Simulation summary

Calculations on ordered Sn1.5Si1.5Pb (P3m1) (+1% (10-10) biaxial strain) with DFT (r2SCAN) yield a total energy per atom referenced to zero strain of 2.063 meV per atom and a mean in-plane stress σ∥ (positive = tensile) of 1.063 GPa. With r2SCAN+D3(BJ), we obtain for TiSn2S3Se3 (P3m1) a cell volume per atom of 23.3 A^3/atom. Calculations on ordered Cs0.5Li0.5ZnP (P-3m1) with hybrid DFT (HSE06) yield a calculated energy band gap of 1.76 eV. Calculations on GaCuMg (P-62m) (fixed MgCuAl cell) with HSEsol+SOC yield a calculated energy band gap of 0.00 eV. With DFT (PBEsol), we obtain for CdCaBaAs2 (Cmc21) a ΔEf of -1.00 eV per atom. With DFT-LDA, we obtain for Co2MnY2 (Immm) a DOS within ~0.2 eV of EF of 1.175 states/eV per atom, a spin polarization near the Fermi level of -11.99 % and a largest atomic spin magnetic moment of 1.948 Bohr magnetons. With r2SCAN+D3(BJ), we obtain for InSc2P (C2/m) a DOS within ~0.4 eV of EF of 0.471 states/eV per atom. Calculations on Hf2GaC (P63/mmc) with SOGGA yield a DOS within ~0.2 eV of EF of 0.284 states/eV per atom. With DFT (r2SCAN), we obtain for AgLaSb (P63/mmc) a calculated energy band gap of 0.00 eV. Calculations on ordered In0.2Al0.8P0.6As0.4 (Imm2) with DD-r2SCANH yield a calculated energy band gap of 2.46 eV. Calculations on Ga2ZnTi (C2/m) with r2SCAN+D3(BJ)-ATM yield a calculated energy band gap of 0.00 eV. With HSEsol, we obtain for ordered Mg0.5Cd1.5Pd (P6/mmm) a lowest zone-center optical phonon frequency (negative if imaginary) of -44.37 cm⁻¹. With hybrid DFT (HSE06), we obtain for CdAl4As4Se (R3m) an electron band mass of 0.33 m₀. Calculations on Pd3In (Pm-3m) with hybrid DFT (HSE06) yield a lowest zone-center optical phonon frequency (negative if imaginary) of 117.9 cm⁻¹. Calculations on Os2B3 (P63/mmc) with hybrid DFT (HSE06) yield a DOS within ~0.2 eV of EF of 0.118 states/eV per atom. With r2SCAN+D3(BJ), we obtain for In4Se3S3 (Cm) a density ρ of 5.369 g/cc, a mean nearest-neighbour distance of 2.557 Å, a cell parameter a of 18.69 Å, a length of lattice vector b of 3.862 Å, a c-axis lattice parameter of 6.828 Å and a ∠(a, c) of the conventional cell of 96.08 degrees. With DFT (PBEsol), we obtain for Ga6PtNiCo4 (I4/mmm) a cell volume per atom of 12.1 A^3/atom. Calculations on SnHgS2 (P3m1) with DFT (r2SCAN) (remark: doubtful: it relaxed to a cell whose proportions differ from the given one's by over 8%) yield an electron band mass of 0.54 m₀. Calculations on Sn3Al7 (C2/m) with DFT (PBEsol) yield a ΔEf of 0.13 eV per atom. With DFT-LDA, we obtain for ZnBeS2 (P-4m2) a cell volume per atom of 16.1 A^3/atom. With BLYP, we obtain for Ta7Pt (I4/mmm) (-1.5% uniaxial strain along [100]) a cell volume per atom of 18.2 A^3/atom. With BEEF-vdW, we obtain for Sn3SSe2 (C2/c) a ΔEf of -0.46 eV per atom. Calculations on Al2CuNiPt2Ti2 (P-4m2) (-2% uniaxial strain parallel to [001]) with hybrid DFT (HSE06) yield a cell volume per atom of 14.1 A^3/atom. With DFT (PBEsol), we obtain for Nb3Al5 (Cmmm) a compression modulus of 142 GPa.